Calculated properties

vanadium disilicide (P6₂22), point defect Pᵢ, ground-state configuration, P adjacent to 4 Si and 4 V by r2SCAN → shortest P-Si interatomic distance 2.16 angstrom, shortest P-V interatomic distance 2.49 angstrom, P offset from the nearest ideal Si position 1.66 angstrom